Simulation summary

Q: What does vdW-DF3-opt2 give for ordered GaP0.8Sb0.2 (I-4m2, #119)?
A: The E_form is -0.3 eV atom⁻¹.

Q: What does HSE06 give for Zr2AlN (R-3m) (remark: doubtful: it includes the strain energy of another functional's geometry)?
A: The E_form is -1.2 eV atom⁻¹.

Q: What does RPA@r²SCAN give for Zr5TiSn2 (I4/mmm)?
A: The E_form is -0.4 eV atom⁻¹.

Q: What does r²SCAN give for Zn2Pt3La (P6/mmm, #191)?
A: The E_form is -0.9 eV atom⁻¹.

Task: estimate the PET-OMAD-S (machine-learned potential) result for MgGeBi2 (I-42d, #122).
Answer: E_form 0.1 eV atom⁻¹

Q: What does MACE-MPA-0 (machine-learned potential) give for ordered Hf1.5Ti0.5Pd (P4mm, #99)?
A: The E_form is -0.5 eV atom⁻¹.

Task: estimate the SG4 result for SbAl3P4 (P3m1, #156).
Answer: E_form -0.2 eV atom⁻¹

Q: What does PBEsol give for PbSn4Te5 (I4, #79)?
A: The E_form is -0.3 eV atom⁻¹.

Task: estimate the RPA@r²SCAN result for B19 PtV (remark: doubtful: it includes the strain energy of another functional's geometry).
Answer: E_form -0.6 eV atom⁻¹

Q: What does LDA give for Ga2CuLiSe2S2 (C2, #5)?
A: The E_form is -0.8 eV atom⁻¹.

Task: estimate the PBEsol result for Si2CSn (Fmm2, #42).
Answer: E_form 0.4 eV atom⁻¹

Task: estimate the LDA result for ordered Nb2In0.5Ga0.5 (C2/m, #12) (remark: doubtful: it includes the strain energy of another functional's geometry).
Answer: E_form -0.1 eV atom⁻¹

Q: What does SevenNet-l3i5 (machine-learned potential) give for Pt3TiSc2 (Immm, #71)?
A: The E_form is -1.2 eV atom⁻¹.

Task: estimate the r²SCAN result for V6CN2 (P312, #149).
Answer: E_form -0.9 eV atom⁻¹

Q: What does r²SCAN give for ordered Pt2Si0.5Ge0.5 (Imma, #74)?
A: The E_form is -0.4 eV atom⁻¹.

Q: What does PET-OMAD-S (machine-learned potential) give for RbNaTeSe (P3m1, #156)?
A: The E_form is -0.7 eV atom⁻¹.

As measured, AgGaS2 (I-42d) has a formation enthalpy of -302.8 kJ/mol (298 K, EMF).
Q: What does PBEsol give for chalcopyrite AgGaS2 (I-42d)?
A: The E_form is -0.5 eV atom⁻¹.

Task: estimate the PBEsol result for AlAuSSe (I2_12_12_1, #24).
Answer: E_form -0.5 eV atom⁻¹

Q: What does HSE06 give for ScHg2AgSe4 (I-42m, #121)?
A: The E_form is -0.7 eV atom⁻¹.

Q: What does SevenNet-0 (machine-learned potential) give for Fe3Ni3SbAs2 (P-62m) (remark: not the ground state)?
A: The E_form is -0.1 eV atom⁻¹.

Task: estimate the PBEsol result for Ni2TiHfGe4 (P4mm, #99).
Answer: E_form -0.6 eV atom⁻¹

Task: estimate the vdW-DF-cx result for AgCs3O2 (Ibam, #72).
Answer: E_form -1.1 eV atom⁻¹

Task: estimate the r²SCAN result for In2MgS2Te2 (C2, #5).
Answer: E_form -0.8 eV atom⁻¹

Task: estimate the MS0 result for AlGaY3Sb5 (R3m, #160) (remark: doubtful: it includes the strain energy of another functional's geometry).
Answer: E_form -0.4 eV atom⁻¹

Task: estimate the r²SCAN result for AgAuCuVTe4 (P222).
Answer: E_form -0.2 eV atom⁻¹

Q: What does LDA give for Mg3Pb3Se5Te (P3m1, #156) (remark: doubtful: it includes the strain energy of another functional's geometry)?
A: The E_form is -0.6 eV atom⁻¹.

Task: estimate the HSE06 result for FeLa3Sb (P4mm, #99).
Answer: E_form -0.3 eV atom⁻¹

Task: estimate the PET-MAD-S 1.6 (machine-learned potential) result for CaMgSi3 (Pmn21).
Answer: E_form -0.1 eV atom⁻¹

Task: estimate the HSE06 result for PtPd6Au (Fm-3m).
Answer: E_form 0.0 eV atom⁻¹

Q: What does HSE06 give for LiRu2W (Fm-3m, #225) (remark: doubtful: it includes the strain energy of another functional's geometry)?
A: The E_form is -0.1 eV atom⁻¹.

Task: estimate the GAM result for Zn2Hg4S3Se3 (P3m1, #156).
Answer: E_form -0.2 eV atom⁻¹

Q: What does SCAN+rVV10 give for Mg2LaAg2 (I4/mmm)?
A: The E_form is -0.3 eV atom⁻¹.